At the HISS level, a C interstitial (Cᵢ) in quartz (silicon(IV) oxide) in P3₂21 (M_tot = 1 μ_B at q = -1, M_tot = 0 μ_B at q = -2) shows a mass-weighted structural difference ΔQ = (Σ m_i ΔR_i²)^½ between charge states -1 and -2 of 1.87 amu^½ Å and a largest atom displacement on changing charge state, -1/-2 of 0.18 Å.

According to DD-r2SCAN, the H-Zr pair (Hᵢ–Zr_Hf) in monoclinic hafnium(IV) oxide in P2₁/c (net magnetization 1 μB (q = 0), 0 μB (q = -1), metastable geometry for q = -1) (remark: one charge is never the lowest (negative U)) has a mass-weighted structural difference ΔQ = (Σ m_i ΔR_i²)^½ between charge states 0 and -1 of 2.28 amu^½ Å and a largest atom displacement on changing charge state, 0/-1 of 0.15 Å.

At the r2SCAN level, the N-Sb pair (Nᵢ–Sb_Si) in diamond cubic elemental silicon (M_tot = 1 μ_B at q = +1, M_tot = 0 μ_B at q = 0) shows a mass-weighted structural difference ΔQ = (Σ m_i ΔR_i²)^½ between charge states +1 and 0 of 4.69 amu^½ Å and a largest atom displacement on changing charge state, +1/0 of 0.29 Å.

According to r2SCAN, a Rh interstitial (Rhᵢ) in wurtzite gallium mononitride (M_tot = 0 μ_B at q = +3, M_tot = 1 μ_B at q = +2) has a mass-weighted structural difference ΔQ = (Σ m_i ΔR_i²)^½ between charge states +3 and +2 of 2.18 amu^½ Å and a largest atom displacement on changing charge state, +3/+2 of 0.17 Å.

At the r2SCAN level, Nb on Si's site in beta-Si3N4 in P63/m (net spin 1 μB at charge 0 and 2 μB at charge -1) shows a mass-weighted structural difference ΔQ = (Σ m_i ΔR_i²)^½ between charge states 0 and -1 of 1.92 amu^½ Å and a largest atom displacement on changing charge state, 0/-1 of 0.16 Å.

At the r2SCAN level, a vacancy of Si in 4H-SiC in P63mc (on the quasi-cubic site of Si, net spin 2 μB at charge -2 and 1 μB at charge -3) shows a mass-weighted structural difference ΔQ = (Σ m_i ΔR_i²)^½ between charge states -2 and -3 of 0.64 amu^½ Å and a largest atom displacement on changing charge state, -2/-3 of 0.06 Å.